Computed values

Task: estimate the transition-state theory on PBEsol with r²SCAN+rVV10's prefactor result for one Ir adatom at the triangular-microfaceted B step of the Ag(111) surface (remark: the same calculation in r2SCAN+rVV10 missed its lab check on barriers; the adatom is metastable, as it's lower once it enters or rearranges the surface; functionals disagree on its spin; only a scale, as the barrier is under 3 kT).
Answer: Γ_hop per path on the terrace at 250 °C 1.3e+11 s⁻¹ and Γ_hop per path on the terrace at 400 °C 2.1e+11 s⁻¹

Task: estimate the PBE0-D3(BJ) on r²SCAN+rVV10 geometries result for the reaction Si-N + HBr → Si-Br + H-N of one molecule with one Si-N bond in Si-rich hydrogenated amorphous silicon nitride (a-SiN:H, 13 at.% H, Si52N56H16 supercell) (at one 1.74 Å bond picked for a low transition state and for a low product, with the attacked Si bonded to 2 N and 2 Si, and the leaving N to 1 H and 2 Si at angles of 113° and 138° to the bond) (remark: not checked against measurements; the glass is a bond-switching model).
Answer: energy of the unreacted molecule adjacent to the bond vs. the isolated molecule and guest-free glass -0.42 eV

Q: What does r2SCAN give for orthorhombic molybdenum carbide Mo2C (Pbcn) (ζ-Fe2N type, a < c < b, (010)[001] shear, other stresses relaxed)?
A: The true shear stress at a shear strain of 1.4% is 2.10 GPa, the true shear stress at a shear strain of 3.5% is 5.20 GPa, the true shear stress at a shear strain of 7% is 9.98 GPa, the true shear stress at a shear strain of 10.5% is 13.9 GPa, the true shear stress at a shear strain of 14% is 16.7 GPa and the true shear stress at a shear strain of 17.5% is 18.7 GPa.

Q: What does rev-vdW-DF2 give for SiH3SiH2 on Ir(111) precovered with C5HF6O2 (hfac) at 1.9 per nm² (1.61 nm² cell, hfac: hexafluoroacetylacetonate) (remark: an adsorbed state may be short-lived; only a state on top of the layer, and a chemisorbed one may have been missed)?
A: The intra-adsorbate Si–H bond length is 1.49 angstrom and the Si-Si bond length of the adsorbed species is 2.32 angstrom.

Task: estimate the HSE06 on r²SCAN geometries result for an In atom (bonded to 5 O; 3.67 Å from the defect) at an O vacancy holding one H (charge -1; as H on metal; the missing O was bonded to 3 In and 1 Zn; nearest metals Zn at 1.8 Å, In at 1.9 Å, Zn at 2.0 Å, In at 2.8 Å and In at 3.7 Å) in indium zinc oxide (amorphous, 1 In per 3 Zn) (remark: such values missed their lab check, which had only other elements; a learned potential made the glass; it may ionize in a larger cell; metals trap two of the electrons, and in HSE06 such forms are almost never as stable as charge +1; includes a lasting rearrangement of the glass).
Answer: nuclear quadrupole interaction constant C_Q(¹¹⁵In) 203 MHz

Q: What does HSE06 give for a Cu-for-Ga substitution (CuGa) in cubic ordered Ga0.875Al0.125As (F-43m) (chemically ordered alloy, 4a site, 4 As neighbors, mean bond length 2.46 Å) (remark: spin-orbit coupling matters here, and is left out; may be too deep; less sure for a partly filled d or f shell; this method missed its lab check)?
A: The ε(−/0) − Ev is 0.20 eV, the Ec − ε(−/0) is 1.28 eV, the ε(2−/−) − Ev is 0.69 eV and the Ec − ε(2−/−) is 0.79 eV.

Q: What does RPBE give for yttrium at the coincidence-lattice interface of molybdenum (110) with the aluminum-terminated (0001) face of α-phase Al2O3 (A = 0.77 nm² per solute, coincidence lattice of 11:4 surface meshes, azimuthal rotation 7.1°, Al2O3 strained by 2.4% and -3.9%) (remark: not checked against measurements; an idealized interface, with no sites tried inside the Al2O3; the cell's two interfaces act on each other across the thin layer)?
A: The segregation energy at the most stable site, relative to a substitutional site in bulk Mo (negative = favorable segregation) is -3.37 eV.

Q: What does r²SCAN-D4//ωB97X-D3(BJ) give for the gas-phase protolysis ScCp2Cl + CH3OH → Sc(CH3O)CpCl + CpH (remark: the same calculation in ωB97M-V missed its lab check on transition metals' reaction enthalpies)?
A: The 298 K reaction enthalpy is 26.2 kJ/mol.

Task: estimate the HSE06 result for missing O atom near the interface of amorphous Hf0.5Zr0.5O2 with amorphous SiO2 (0.3 Å into the amorphous Hf0.5Zr0.5O2 from interface 1, total charge 0, reaction: the O vacancy + H2 → 2 H on its cations) (remark: one path at one site in one model; the H2 is bound to the site; not checked against measurements).
Answer: energy of the transition state relative to the final state 1.29 eV

Task: estimate the rev-vdW-DF2//r²SCAN+rVV10 result for the etch step (*O)3Si(OCH3) + HCl(g) → (*O)3SiCl + CH3OH(g) (HCl replacing OCH3) on α-cristobalite SiO2(101) with 4.9 OCH3 per nm² (1.63 nm² cell) (remark: r2SCAN+rVV10 missed its lab check on barriers).
Answer: E(TS) − E(adsorbed reactants) 1.26 eV, ETS (relative to separated reactants) 0.92 eV, ΔE‡_rev (adsorbed products → TS) 0.99 eV and overall activation energy (maximum energy rise from any state to any later state, desorption included) 1.26 eV

Q: What does HISS give for a vacancy of O in alpha-quartz GeO2 (P3121) (net spin 0 μB at charge +2 and 1 μB at charge +1) (remark: one charge is never the lowest (negative U); an unsure charge correction; this method missed its lab check)?
A: The ε(+/2+) − Ev is 3.89 eV and the Ec − ε(+/2+) is 3.02 eV.

Q: What does r2SCAN give for Sb:MgZnO2 (Pmc2₁) at [Sb] = 6.6×10²⁰ cm⁻³, i.e. 3.12% of the Zn sites (chemically ordered alloy, supercell of neutral dopants, lattice constants from undoped r2SCAN, m dopant site, SOC not included) (remark: not checked against measurements; another form is close in energy, and other methods may prefer it)?
A: The electron–dopant scattering potential (rms matrix element × cell volume) for states 0.56 Å⁻¹ apart and 0.78 eV from the band edge is 180 eV Å³.

Task: estimate the r2SCAN result for substitutional W_Ti at the coincidence-site interface of C54-structure TiSi2(001) with bcc-Ta(110) (substituting for Ti 3.4 Å from the interface plane, one solute atom per 1.18 nm², matched at 6:15 surface cells, rotated by 10.7°, Ta strained by 1.6% and 0.2%, with a the shortest axis and c the longest) (remark: not checked against measurements; an idealized interface, with no sites tried inside the Ta).
Answer: segregation energy relative to a substitutional site in bulk TiSi2 (negative = favorable segregation) 0.06 eV

Q: What does PBE0-D3(BJ)/SMD//B3LYP-D4 give for water-induced Ge–O bond scission in aqueous Ge(OH)3-OGe(OH)3 (a molecular model of GeO2) (no added explicit waters, c(etchant) = 1 mol dm⁻³, adduct-free direct pathway) (remark: this method missed its lab check)?
A: The largest free energy barrier at 25 °C measured from the reactants or any preceding minimum is 100.2 kJ/mol and the log₁₀(k_TST/s⁻¹) per bond (pure H₂O, 25 °C) is -4.8.

Task: estimate the rev-vdW-DF2//r²SCAN+rVV10 result for the etch step (*Si)3Si• + PF5(g) → (*Si)3SiF + PF4(g) (the dangling bond taking F from PF5) on (111) surface of silicon with one F atop every top-layer Si atom (surface unit cell of 1.15 nm²) (remark: r2SCAN+rVV10 missed its lab check on barriers; a structure isn't fully relaxed; semilocal DFT tends to lower or remove radicals' barriers).
Answer: ETS relative to the separated reactants 0.55 eV

Task: estimate the ωB97M-V//ωB97X-D3(BJ) result for the gas-phase dissociative electron attachment e⁻ + CoCp(C2Me2) → CoCp⁻ + MeC≡CMe (C2Me2: 2-butyne) (remark: not checked against measurements; a ground state's spin is unsure; a structure keeps a stray imaginary mode).
Answer: thermodynamic threshold energy at 0 K 1.25 eV

Task: estimate the BEEF-vdW on rescaled rev-vdW-DF2 geometries result for atomic F on the Mo/Si-terminated tetragonal MoSi2(110) surface (1.9 F atoms/nm², most stable site) (remark: the same calculation in rev-vdW-DF2 missed its lab check on pure metals).
Answer: E_ads(F) with μ_F = E(HF, g) − ½ E(H2, g), negative if exothermic -1.02 eV

Task: estimate the HISS result for a F–Li defect pair (F_i–Li_Zn) in monoclinic indium gallium zinc oxide InGaZnO4 (P2/m) (ordered cations, spin moment of 4 μB in the +2 charge state and 3 μB in the +1 charge state) (remark: the same atoms are lower as another defect; such values missed their lab check).
Answer: 1D effective phonon energy ħΩ, charge +2, +2/+1 CCD 24 meV, E(q = +1, Req of q = +2) − E(q = +1, Req of q = +1) 1.61 eV, electron–phonon coupling strength (Huang–Rhys factor) in charge state +1, from the geometry of charge state +2 49, 1D effective phonon energy ħΩ, charge +1, +2/+1 CCD 30 meV and 0 K emission peak width (FWHM) for capture of a CBM electron by the +2 charge state 0.50 eV

Task: estimate the r2SCAN result for an extra Ge atom in amorphous AlN (charge 0, mean over cells) (remark: a learned potential made the glass).
Answer: Bader atomic charge of Ge at the migration starting point -0.34 e, net spin moment at the start of migration 0.0 μ_B, d_min(Ge–X), X = any atom, migration initial state 1.93 angstrom and strain energy of the glass in the initial state of migration 4.27 eV

Task: estimate the LAK on r²SCAN geometries result for an O atom (bonded to 3 In and 1 Zn; 3.58 Å from the defect) at an O vacancy (charge 0; the missing O was bonded to 3 In and 1 Ga; nearest metals In at 1.5 Å, Ga at 1.8 Å, In at 2.3 Å, In at 2.4 Å and Zn at 3.0 Å) in amorphous multicomponent oxide with In, Ga and Zn cations in a mole ratio of 3:1:2 (remark: such values missed their lab check; a learned potential made the glass; it may ionize in a larger cell).
Answer: electric quadrupole coupling constant C_Q of the O-17 nucleus -3.37 MHz

Q: What does r2SCAN give for C on Mg's site in MgZn3Se4 (P-43m) (an ordered alloy)?
A: The Bader charge of the C atom in charge state +2 is -0.41 e, the Bader charge of the C atom in charge state +1 is -0.46 e, the Bader charge of the C atom in charge state 0 is -0.86 e and the Bader charge of the C atom in charge state -1 is -0.83 e.

Task: estimate the r2SCAN result for a Si-for-Ta substitution (SiTa) in hexagonal tantalum nitride TaN (P-62m) (most stable of the symmetry-inequivalent sites).
Answer: net Bader charge of silicon 1.92 e, magnetic moment on the Si atom 0 μ_B, relaxation volume ΔV_rel -3.0 Å^3 and shortest silicon-nitrogen distance 1.84 angstrom

Task: estimate the PBEsol + non-self-consistent spin-orbit coupling on rescaled r²SCAN geometries result for an unsupported 0.62-nm-thick nanosheet with (110) faces, made of cubic osmium silicide OsSi (Pm-3m) (number of atomic layers: 3, T: 300 K, transport axis: [1-10]) (remark: not checked against measurements).
Answer: G_ball/W (ΔEF = -0.2 eV) 5.76 G₀/nm, G_ball/W (ΔEF = -0.1 eV) 5.49 G₀/nm, G_ball/W (ΔEF = +0.1 eV) 5.24 G₀/nm and G_ball/W (ΔEF = +0.2 eV) 5.11 G₀/nm

Q: What does HSE06 give for the Cl dopant at the O site of amorphous In-Zn-O with cation ratio In:Zn = 5:1 (Fermi level at Ec, μ referenced to ½E[Cl2] and ½E[O2]) (remark: a learned potential made the glass; not checked against measurements; some sites trap no further electrons)?
A: The root-mean-square deviation of the formation energy from its site average, charge +1 is 0.34 eV.

Task: estimate the r2SCAN result for Si on Al's site next to a vacancy of Al in wurtzite AlN (P63mc) (charge -2, C1 symmetry, local vibrational mode: the only one, mainly a stretch of N-Si).
Answer: squared amplitude of the normalised mass-weighted eigenvector on one N atom at a distance of 1.68 Å from the defect Si 0.68, mode kinetic energy fraction on the defect Si 0.21 and polar angle θ of the displacement relative to c (defect Si) 68 deg

Q: What does r²SCAN with HSE06 band edges give for Co on Ti's site in anatase TiO2 (I41/amd) (remark: less sure for a partly filled d or f shell; the host's gap is unsure; this method missed its lab check)?
A: The ε(+/4+) − Ev is 0.82 eV, the Ec − ε(+/4+) is 2.81 eV, the ε(0/+) − Ev is 1.02 eV and the Ec − ε(0/+) is 2.61 eV.

Task: estimate the LAK on r²SCAN geometries result for boron-doped 3C-SiC (F-43m) with [B_Si] = 7.6×10²⁰ cm⁻³ (1.56% of that sublattice) (without spin-orbit coupling, periodic arrangement of neutral dopant atoms, undoped bulk r2SCAN cell dimensions) (remark: not checked against measurements).
Answer: VBM position above EF in the charged, jellium-compensated undoped cell with the same hole count 0.099 eV

Task: estimate the r²SCAN+rVV10 on r²SCAN geometries result for cleavage along a (111) plane doped with Ag at Cu sites in cubic Cu (Fm-3m) (Ag areal density 2.01 nm⁻², i.e. 1 per 9 in-plane primitive cells, uncharged cell, interlayer spacing 2.06 Å at the cut) (remark: not checked against measurements).
Answer: relaxed work of separation W_sep (both surfaces combined) 3.54 J m-2

Q: What does r²SCAN with HSE06 band edges + a hydrogenic model with r²SCAN's band mass give for a Sc-for-Ba substitution (ScBa) in tetragonal BaTiO3 (best-case growth conditions for incorporation, μ_Sc = -2.96 eV and μ_Ba = -2.29 eV with the elemental standard states as zero) (remark: the perfect host is probably unstable at 0 K; not checked against measurements)?
A: The formation energy in the 0 charge state with the Fermi level at the valence band maximum is 1.35 eV.

Q: What does r2SCAN give for GaP (F-43m) with Ge on 6.25% of the Ga sites (1.5×10²¹ cm⁻³) (periodic array of neutral dopants, at the undoped r2SCAN lattice, no spin-orbit coupling) (remark: not checked against measurements; one dopant per cell can't show mixed charge states)?
A: The number of delocalised electrons contributed per dopant is 1.

Q: What does PBEsol on HSE06 geometries give for a Si vacancy (charge -1; spin moment 1 μB; 7.6 Å into the Si from the interface; nearest its centre are Si at 1.8 Å, Si at 2.0 Å and Si at 2.1 Å) in a stack of SiO2 on Si(001) under 1.5% biaxial tensile strain (remark: atoms' shifts narrowly missed their lab check; one small model of the interface)?
A: The initial-state Si 2p BE with the defect minus that without it, for one atom 4.3 Å from the defect center is -0.28 eV.

Task: estimate the r²SCAN ΔSCF on r²SCAN+rVV10 geometries result for an O atom (bonded to H and C, and to Ga of the surface; donating an H bond to O) of intact adsorbed iPrOH on bare β-Ga2O3(010) (coverage 0.73 per nm²) (remark: its lab check passed, but had no case like this; the surface is metastable, as it has a lower form).
Answer: O 1s binding energy (referenced to the vacuum level of the adsorbate-free surface, calibrated to one measured line) 538.62 eV, O 1s core-level shift with respect to the substrate line 2.28 eV, initial-state contribution to the O 1s core-level shift relative to the substrate peak 1.47 eV and final-state component of the O 1s CLS (referenced to the substrate line) 0.81 eV